First-principles data

PdPt5Ge3 (space group #38), (010) slab, d_slab = 17.3 Å by GGA-PBE (remark: doubtful: it includes the strain energy of another functional's geometry) → surface energy 1.26 J/m²
PdNiGe2 (space group #31) by SevenNet-l3i5 (machine-learned potential) → formation energy -0.36 eV per atom
NaSrIn3P4 (space group #215), neutral In(i), vs. pure elements, 36 atoms/cell by PBEsol+D3 (remark: doubtful: it includes the strain energy of another functional's geometry) → formation energy 0.40 eV
zincblende AlP (space group #216) by vdW-DF-C09 → theoretical band gap 1.50 eV; vs experiment: band gap = 2.45 eV (300 K, indirect)
MgZnSSe (space group #156), (11-20) slab, d_slab = 6.1 Å by SCAN → electron affinity 3.17 eV
Pb2ScTaO6 (space group #38), neutral Ta(Pb), supercell size: 30 atoms by GGA-PBE → mean outward shift of the defect site's first shell of neighbours -0.197 Å, largest shift of a host atom 0.769 Å
CuGaAl (space group #216), (110) slab, d_slab = 6.1 Å by PBE+D4 (remark: doubtful: it includes the strain energy of another functional's geometry) → surface energy 1.48 J/m²
NbW (space group #67), (010) slab, d_slab = 9.2 Å by GGA-PBE → theoretical band gap 0.00 eV
Ga6As3PN2 (space group #1) by DFT-LDA → energy of mixing from Ga3P2N and Ga3As2N in the Cmc21 structure 2.574 meV/atom
FeScO3 (space group #155), neutral Vac(Sc), supercell size: 40 atoms by GGA-PBEsol → net spin moment of the cell 3 μB, largest spin moment on one atom 3.477 μB
MoW3Te8, sheet by DFT-LDA → electron affinity 3.79 eV
La6TiVO12 (space group #189) by HSEsol → largest spin moment on one atom 1.808 μB
SiSSe, Bi(Se) in a sheet, substituted fraction x = 1/12 by GGA-PBE (remark: doubtful: it includes the strain energy of another functional's geometry) → substitution energy 2.55 eV
Cd2Sn2AsP3 (space group #5) by HSE → theoretical band gap 0.82 eV
SiGe (space group #45), neutral Vac(Si), supercell size: 32 atoms by GGA-PBEsol → density of states within about 0.4 eV of the Fermi level 0.207 states/eV per atom
PbFe2ZrO6 (space group #146), neutral Vac(Fe) (site 2 of 2), supercell size: 30 atoms by PBEsol+U (remark: not the ground state) → density of states within about 0.4 eV of the Fermi level 0.242 states/eV per atom, spin polarisation near the Fermi level 75.37 %, net spin moment of the cell 21.98 μB, largest spin moment on one atom 4.234 μB
HfTiO4 (space group #12), neutral Hf(Ti), supercell size: 36 atoms by GGA-PBEsol → mean outward shift of the defect site's first shell of neighbours 0.084 Å, largest shift of a host atom 0.111 Å
Ga4P3As (space group #166), neutral Vac(Ga) (next to 1 Ga and 3 P), supercell size: 32 atoms by PBEsol+D3(BJ) (remark: doubtful: the moment doesn't fit the electron count, so bands are partly filled on this k-mesh) → net spin moment of the cell 0.570 μB, largest spin moment on one atom 0.055 μB
NaLiTaNbO6 (space group #146) by GGA-PBE → theoretical widest gap near the Fermi level 4.188 eV, theoretical gap between filled and empty levels 4.188 eV
Al2AsSb (space group #160), neutral Vac(Sb), supercell size: 28 atoms by revTPSS → largest spin moment on one atom 0.051 μB
WCo2 (space group #227) by GGA-PBEsol → lattice constant a 6.529 Å, density 14.40 g/cm³, mean distance to the nearest neighbour 2.441 Å, mean distance from Co to its 6 nearest neighbours 2.309 Å
SrPtSb (space group #187) by GGA-PBEsol → theoretical band gap 0.00 eV
TiSnS4 (space group #164), neutral S(Sn), vs. pure elements, 24 atoms/cell by DFT-LDA (remark: doubtful: it includes the strain energy of another functional's geometry) → formation energy 1.88 eV
Zn4Se3S (space group #215) by PBEsol0 → theoretical band gap 2.93 eV
Ga4Al3As7 (space group #160), neutral Vac(As) (site 6 of 7), supercell size: 56 atoms by B3LYP+D4 (remark: doubtful) → net spin moment of the cell 0.500 μB, largest spin moment on one atom 0.055 μB
In5P3As2 (space group Cm), Si substituting for As (site 1 of 2), 25% Si by PBEsol+D3(BJ) → theoretical gap between filled and empty levels 0.000 eV
Pb2Ti2P3F3 (space group #10), Si(P) (site 1 of 2), substituted fraction x = 1/9 by GGA-PBEsol → lattice constant a 3.962 Å, lattice constant b 8.912 Å, lattice constant c 4.900 Å, mean distance from the doped site to its 2 nearest neighbours 2.586 Å, change in volume per atom -0.038 %
Sn3Ge5S4Se4 (space group Pm), sheet, 1 layer by DFT-LDA (remark: doubtful) → ionization energy 5.06 eV
ZrNbO4 (space group #115), neutral Vac(O) (next to 2 Nb), vs. pure elements, 24 atoms/cell by DFT-LDA (remark: doubtful: it includes the strain energy of another functional's geometry) → formation energy 5.28 eV
Ga6Te3SeS2, sheet by GGA-PBE (remark: doubtful: the cell and its end members may not have kept one structure) → energy of mixing from Ga2TeSe and Ga2TeS as such sheets -1.688 meV/atom
schafarzikite-type NiSb2O4, neutral Cu(i), supercell size: 28 atoms by PBEsol+U (remark: not the ground state; doubtful: the moment doesn't fit the electron count, so bands are partly filled on this k-mesh) → net spin moment of the cell 7.667 μB, largest spin moment on one atom 1.793 μB
KMgNiO6I (space group #149), (11-20) slab, d_slab = 10.4 Å by r²SCAN → electron affinity 5.51 eV